Calculated properties

FeCoB [Fmmm, orthorhombic] was studied in r2SCAN, where its largest atomic magnetic moment equals 2.40 μB, its saturation magnetisation μ_0M_s equals 1.62 T, its spin polarization ratio at the Fermi energy (absolute value) equals 59 % and its FM stabilisation energy against the most favourable competing order equals 102 meV per magnetic atom.
Fe2CoAl [F-43m, cubic] was studied in r2SCAN, where its largest atomic magnetic moment equals 2.77 μB, its saturation magnetisation μ_0M_s equals 1.54 T, its spin polarization ratio at the Fermi energy (absolute value) equals 56 % and its FM stabilisation energy against the most favourable competing order equals 102 meV per magnetic atom.
Within r2SCAN, the B2 IrAl(110) surface [Pm-3m, cubic] is found to have a WF of 5.11 eV.
Within r2SCAN, Co-åkermanite (Ca2CoSi2O7) is found to have a G-modulus of 33 GPa and a Young's modulus E of 89 GPa.
Zn2Ge2SbP3 [C2, monoclinic] was studied in r2SCAN, where its ρ_calc equals 4.67 g cm⁻³, its ΔE vs. competing phases equals 46 meV/atom and its cohesive energy equals 3.12 eV/atom.
Within r2SCAN, interstitial sulfur in Zr4InN2 [Cmcm, orthorhombic] (remark: with the framework broken) is found to have a binding energy of a single interstitial S atom of -0.74 eV.
Within r2SCAN, the LiZrSb(001) surface [P4/nmm, tetragonal] is found to have a surface energy of 0.26 J m-2.
Ba3Fe10SnO20 [C2/m, monoclinic] was studied in r²SCAN+U, where its heat of formation equals -2.01 eV/atom.
Within r2SCAN, KSr2Si4O10F [P-1, triclinic] is found to have a bulk modulus B of 69 GPa.
Within r2SCAN, Ta2Ru3Cd [P4/mmm] is found to have a volume per atom of 16.1 Å^3/atom.
the Mo2AlGe3(2-12) surface [P1, triclinic] was studied in r2SCAN, where its surface energy equals 1.74 J m-2.
Within the study of a defect (r²SCAN, against HSE06's band edges), interstitial S in LuAlO3 [Pnma] is found to have a defect formation energy (DFE) with EF at the center of the band gap, under defect-favoring growth conditions of 7.81 eV and an energy to form the interstitial from its elemental reservoir at a mid-gap Fermi level of 7.65 eV.